Calculated properties

Task: estimate the an optimally tuned hybrid with spin-orbit coupling result for SnTa2O6 [No. 62].
Answer: theoretical band gap Eg 3.89 eV

Task: estimate the r2SCAN result for the (001) surface of CaAu3Sn2 [C2/m].
Answer: WF 4.39 eV

Q: What does r²SCAN+rVV10 give for Y2TiN [No. 71]?
A: The theoretical band gap Eg is 0.00 eV.

Task: estimate the G0W0 with the Bethe-Salpeter equation (from r²SCAN) result for K2SnO3 [Pnma].
Answer: theoretical Eg^opt (G0W0+BSE) 4.13 eV, G0W0-BSE energy of the first direct exciton 4.13 eV and theoretical excitonic binding energy entering the optical bandgap 0.79 eV

Task: estimate the r²SCAN+rVV10 result for the (10-10) surface of 2H-AgGaO2 [P63/mmc].
Answer: semi-local DFT electron affinity (EA) 4.74 eV and ionization potential (semilocal DFT) 5.88 eV

Q: What does r2SCAN give for BaLa2ZnO5 [No. 62]?
A: The heat of formation is -3.04 eV atom⁻¹.

Task: estimate the r²SCAN+rVV10 result for PbFeO(BO3) [No. 62].
Answer: shear elastic modulus 37 GPa and Young's modulus 96 GPa

Q: What does r²SCAN+rVV10 give for cubic BaCl2 [No. 225]?
A: The theoretical minimum direct band gap is 5.98 eV.